Simulation summary

formula	case	method	remark	result
H-covered Si0.5Ge0.5(001)-2×1	reaction H* + H* → H2(g) (recombinative desorption) at the two atoms of one dimer (Si-H and Si-H), 2.46 nm² cell	transition-state theory on ωB97M-V//r²SCAN+rVV10	r2SCAN+rVV10 missed its lab check on barriers; one random arrangement of the alloy	log10 of the rate constant of crossing the barrier in s⁻¹ (400 °C) -7.9; log10 of the rate constant of crossing the barrier in s⁻¹ (600 °C) -3.0; log10 of the rate constant of crossing the barrier in s⁻¹ (800 °C) 0.1; log10 of the rate constant of crossing the barrier in s⁻¹ (1000 °C) 2.2
otherwise clean Si0.75Ge0.25(001)-2×1	reaction H* + H* → H2(g) (recombinative desorption) at the two atoms of one dimer (Si-H and Si-H), 2.41 nm² cell	transition-state theory on HSE06-D3(BJ)//r²SCAN+rVV10	r2SCAN+rVV10 missed its lab check on barriers; one random arrangement of the alloy	log10 of the rate constant of crossing the barrier in s⁻¹ (400 °C) -4.1; log10 of the rate constant of crossing the barrier in s⁻¹ (600 °C) 0.0; log10 of the rate constant of crossing the barrier in s⁻¹ (800 °C) 2.5; log10 of the rate constant of crossing the barrier in s⁻¹ (1000 °C) 4.3
H-covered Si(001)-2×1	reaction SiH3CH3(g) + H* → SiH2CH3* + H2(g) (exchange with a surface group; the two bonds swap partners) at a surface Si atom, 2.36 nm² cell	transition-state theory on HSE06-D3(BJ)//r²SCAN+rVV10 with a ωB97M-V cluster correction	not checked against measurements	log10 of the rate constant of crossing the barrier in s⁻¹ (from the adsorbed state, 800 °C) -0.1
otherwise bare Si(001)-(2×1) with one P atom immediately beneath the site	reaction PH2* → PH* + H* (decomposition of an adsorbed fragment; the group's H moves to a surface Si atom that is two bonds from its site, and its P atom bonds to a surface Si atom that is two bonds from its site) at the two atoms of one dimer (Si-PH2 and Si-H), 2.36 nm² cell	transition-state theory on r²SCAN+rVV10	this method missed its lab check on barriers; a bare dimer is flat rather than buckled in some state	log10 of the rate constant of crossing the barrier in s⁻¹ (400 °C) 8.1; log10 of the rate constant of crossing the barrier in s⁻¹ (600 °C) 9.1; log10 of the rate constant of crossing the barrier in s⁻¹ (800 °C) 9.8; log10 of the rate constant of crossing the barrier in s⁻¹ (1000 °C) 10.2
Ge(111), with one H on each top Ge atom	etch step (*Ge)2GeF2 + HF(g) + NH3(g) → (*Ge)GeF3 + *GeH + NH3(g) (HF breaking the Ge-Ge back bond, with NH3 as the proton's relay; once the site has reacted with 1 HF), 1.25 nm² cell	transition-state theory on rev-vdW-DF2//r²SCAN+rVV10	r2SCAN+rVV10 missed its lab check on barriers	log10 of the rate constant of crossing the barrier in s⁻¹ (from the adsorbed state, 25 °C) -11.6; log10 of the rate constant of crossing the barrier in s⁻¹ (from the adsorbed state, 250 °C) -1.6; log10 of the rate constant of crossing the barrier in s⁻¹ (from the adsorbed state, 600 °C) 3.8
(101) surface of α-cristobalite SiO₂ with 4.9 F/nm²	etch step (*O)SiF3 + *Si-F → *O-*Si + SiF4(g) (SiF4 leaving, with a neighbour's F; once the site has reacted with 2 HF), 1.63 nm² cell	transition-state theory on RPBE//r²SCAN+rVV10	r2SCAN+rVV10 missed its lab check on barriers; a lower path may exist	log10 of the rate constant of crossing the barrier in s⁻¹ (25 °C) -41.6; log10 of the rate constant of crossing the barrier in s⁻¹ (250 °C) -18.6; log10 of the rate constant of crossing the barrier in s⁻¹ (600 °C) -6.4
Si(001)-2×1 with H background coverage around the reaction site and one C surface atom at the nearest like site not bonded to that site	reaction Cl* + H* → HCl(g) (recombinative desorption) at neighbouring atoms of two dimers in one row (Si-Cl and Si-H), 2.36 nm² cell	transition-state theory on RPBE//r²SCAN+rVV10	r2SCAN+rVV10 missed its lab check on barriers; a lower path may exist; the products lie above the transition state	log10 of the rate constant of crossing the barrier in s⁻¹ (400 °C) -6.1; log10 of the rate constant of crossing the barrier in s⁻¹ (600 °C) -1.5; log10 of the rate constant of crossing the barrier in s⁻¹ (800 °C) 1.4; log10 of the rate constant of crossing the barrier in s⁻¹ (1000 °C) 3.4
hydroxylated monoclinic HfO2(-111), with 2.3 terminal OH and 2.3 bridging OH per nm²	reaction (O)2Hf(NMe2)2* + H2O → (O)2Hf(NMe2)(OH)* + HNMe2 (co-reactant's ligand exchange; following O-H* + Hf(NMe2)4 → O-Hf(NMe2)3* + HNMe2 and then O-H* + O-Hf(NMe2)3* → (O)2Hf(NMe2)2* + HNMe2; the grafted Hf is bonded to four O of the surface), 1.31 nm² cell	transition-state theory on HSE06-D3(BJ)//r²SCAN+rVV10	r2SCAN+rVV10 missed its lab check on barriers; the barrier may be largely the molecule's release from another site; the products lie above the transition state	log10 of the rate constant of crossing the barrier in s⁻¹ (from the adsorbed state, 100 °C) 2.6; log10 of the rate constant of crossing the barrier in s⁻¹ (from the adsorbed state, 200 °C) 4.8; log10 of the rate constant of crossing the barrier in s⁻¹ (from the adsorbed state, 300 °C) 6.2; log10 of the rate constant of crossing the barrier in s⁻¹ (from the adsorbed state, 400 °C) 7.2